Simulation summary

[HSE06] orthorhombic Nb2AgAuIn2 (space group Amm2, No. 38): computed electronic band gap = 0.00 eV
[r2SCAN] rhombohedral Ba2AgO6I (space group R-3, No. 148): computed largest energy gap near the Fermi level = 1.056 eV, computed highest occupied to lowest unoccupied eigenvalue gap = 1.056 eV
[HSE12s] (100) tetragonal GdAu2Si2 surface (space group I4/mmm, No. 139), film 6.3 angstroms in thickness: computed electronic band gap = 0.00 eV
[r2SCAN] (11-20) rhombohedral SrMg2Pt surface (space group R3m, No. 160), film 11.5 angstroms in thickness: vacuum work function = 3.16 eV
[rev-vdW-DF2] hexagonal NbCo (space group P6_3/mmc, No. 194), neutral missing Nb atom (VNb) (6-fold site), 36-atom supercell: near-Fermi-level density of states (DOS, window half-width ≈ 0.4 eV) = 1.207 states/eV per atom
[PBEsol] (100) triclinic Au2GeBi2 surface (space group P-1, No. 2), film 7.9 angstroms in thickness: near-Fermi-level density of states (DOS, window half-width ≈ 0.2 eV) = 0.364 states/eV per atom
[SG4] D019 WIr3, Ru dopant on a W site (RuW), on 1 of 6 sublattice sites: near-Fermi-level density of states (DOS, window half-width ≈ 0.4 eV) = 0.703 states/eV per atom
[GAM] beta-Mg2Si, Co dopant on a Mg site (CoMg), on 1 of 16 sublattice sites (remark: doubtful: the moment doesn't fit the electron count, so bands are partly filled on this k-mesh): total spin moment m_s of the cell = 0.703 μ_B, max. atomic spin moment m_s = 0.924 μ_B
[MS1] MoRu3Si2, (110)-oriented slab, slab thickness of about 8 Å, surface indexed in the ordered cell: vacuum work function = 4.72 eV
[r²SCAN+D3(BJ)] HfTaS2Se2 (space group P3m1), neutral S-on-Se antisite (next to 3 Hf), 24-atom cell: near-Fermi-level density of states (DOS, window half-width ≈ 0.4 eV) = 0.338 states/eV per atom
[GW (G0W0 from PBEsol)] monoclinic KSbSSe (space group Cm, No. 8): computed electronic band gap = 1.46 eV
[v2-sregTM] monoclinic Ti2Te (space group C2/m, No. 12): near-Fermi-level density of states (DOS, window half-width ≈ 0.4 eV) = 0.973 states/eV per atom
[PBEsol] (110) tetragonal Cs3Au2Br surface (space group P4/mmm, No. 123), film 5.9 angstroms in thickness: surface energy per unit area = 0.15 J/m²
[HSE06] (11-20) rhombohedral RbLaSe2 surface (space group R-3m, No. 166), film 13.2 angstroms in thickness: surface energy per unit area = 0.55 J/m²
[r²SCAN+SOC] (100) tetragonal LaRuIrP2 surface (space group P4/nmm, No. 129), film 4.2 angstroms in thickness: vacuum work function = 3.64 eV
[r²SCAN-L] GeSi4C4Sn (space group Cm), neutral C-on-Si antisite (4-fold site), 30-atom cell, from the pure elements (remark: doubtful: it includes the strain energy of another functional's geometry): E_f = 3.80 eV
[PBEsol] tetragonal Cr5Ir (space group P4/mmm, No. 123), neutral missing Cr atom (VCr) (13-fold site), 24-atom supercell (remark: doubtful): total spin moment m_s of the cell = 1.699 μ_B
[MACE-MPA-0+D3(BJ) (machine-learned potential)] trigonal CsLiSnCl6 (space group P312, No. 149): isotropic shear modulus μ (Hill approximation) = 6.42 GPa, Hill Young's modulus E_H = 16.77 GPa, elastic stiffness c11 = 29.00 GPa, elastic stiffness c12 = 12.62 GPa, elastic stiffness c13 = 9.89 GPa, elastic stiffness c33 = 15.27 GPa
[HSE06] cubic Cs2OsZnC6N6 (space group Fm-3m, No. 225): computed largest energy gap near the Fermi level = 5.311 eV, computed highest occupied to lowest unoccupied eigenvalue gap = 5.311 eV
[PBEsol] orthorhombic Pt3AgCu8 (space group Pmmm, No. 47), Cd dopant on a Cu site (CdCu) (site 4 of 5), on 1 of 32 sublattice sites: energy of substitution = -0.03 eV
[r²SCAN+rVV10] monoclinic MnPtSe2S2 (space group P2/m, No. 10) (remark: not the ground state): bulk modulus B_0 = 41 GPa
[LDA] triclinic TiGa (space group P-1, No. 2), neutral H interstitial (H(i)), 32-site supercell, μ_Ti at the Ti-rich limit (remark: doubtful: it includes the strain energy of another functional's geometry): E_f = -0.87 eV
[HSE06] tetragonal IrAu8 (space group I4/mmm, No. 139), Cu dopant on an Au site (CuAu) (next to 11 Au and 1 Ir), doped with 12.5% copper: near-Fermi-level density of states (DOS, window half-width ≈ 0.4 eV) = 0.387 states/eV per atom
[N12-SX] Zn2AlInN2O2 (space group Pc): median optical transition energy = 9.059 eV
[r2SCAN] (100) tetragonal SrCu2AsSb surface (space group P4/nmm, No. 129), film 4.4 angstroms in thickness: mean nearest-neighbor separation = 2.619 angstrom, slab thickness between the outermost nuclei = 2.749 angstrom, shortest interatomic distance d_min = 2.447 angstrom
[r²SCAN+rVV10] tetragonal LaPdGeP (space group P4/nmm, No. 129), neutral missing P atom (VP), 32-atom supercell: near-Fermi-level density of states (DOS, window half-width ≈ 0.4 eV) = 0.478 states/eV per atom
[LDA] rhombohedral Ti2TaMo2 (space group R-3m, No. 166): lowest zone-center optical phonon frequency (negative if imaginary) = 157.4 1/cm
[PET-OMat-S (machine-learned potential)] triclinic ZnCd3Hg2S6 (space group P1, No. 1): cell volume per atom = 25.3 Å³ per atom
[r2SCAN] SnGe2Se2Te (space group P3m1): E_form = -0.19 eV per atom
[LDA] YSc2GaN4 (space group Pm), Mg substituting for Sc (site 2 of 2), 1 in 8 (remark: doubtful): total spin moment m_s of the cell = 0.380 μ_B, max. atomic spin moment m_s = 0.080 μ_B
[PET-OMAD-S+D3(BJ) (machine-learned potential)] monoclinic Cd3BeS2Te2 (space group Pm, No. 6): cell volume per atom = 25.3 Å³ per atom
[AM05] Pd3AgCu3AuIn4 (space group P3m1) (remark: doubtful: it includes the strain energy of another functional's geometry): mixing enthalpy with respect to P3m1 Pd3AgCu4In4 and P3m1 Pd3AgAu4In4 = -2.343 meV atom⁻¹